DFT-r2SCAN run on Fe3Rh (Pm-3n, #223) finished: volume = 12.7 Å³ per atom
r2SCAN+U run on ZnFe2O3 (F222, #22) finished: volume = 12.2 Å³ per atom
DFT-r2SCAN run on Li14Mg4Cd2ZnSi7Te28 (Cm, #8) finished: crystallographic density Dx = 4.14 g/cm³, decomposition energy (negative if stable) = 7 meV/atom, cohesive energy per atom = 3.00 eV atom⁻¹
DFT-r2SCAN run on Zn8(NH2)8ClF7 (P1) finished: high-frequency dielectric constant = 2.65, wavenumber of the lowest optical phonon at the Γ point = 49 1/cm, maximum zone-center phonon frequency with LO-TO splitting = 3533 1/cm, average frequency of the IR-active modes = 112 1/cm